At the r²SCAN level, scandium indium gallium nitride (Sc$_2$InGaN$_4$) (Cmmm) (under biaxial strain of +1.2% in the (100) plane) shows an atomic volume of 11.5 Å³ per atom.

According to DD-PBE0, LaTlSTe (R3m) (in the KLaSTe lattice) has a computed bandgap of 2.14 eV.

At the GGA-PBEsol level, HgP2 (C2/m) shows a density of states within about 0.2 eV of the Fermi energy of 0.374 states/eV per atom and an average Fermi velocity of 7.614 10⁵ m/s.

According to MGGAC, Pt (Fm-3m) has a density of states within about 0.2 eV of the Fermi energy of 1.712 states/eV per atom, an average Fermi velocity of 4.174 10⁵ m/s, a free-carrier plasma energy averaged over all directions of 8.707 eV and an orientationally averaged ρλ figure of merit of 3.910 10⁻¹⁶ Ω m². When it is measured, the plasma energy is 5.15 eV (fcc, optical).